Calculated properties

Q: What does r²SCAN+rVV10 give for Ga2SbAs3 [R3m, no. 160] (nonmagnetic calculation)?
A: The heat of formation is -0.2 eV atom⁻¹.

Task: estimate the r²SCAN result for SrSn2Se5 [P-1].
Answer: atomic volume 28 A^3/atom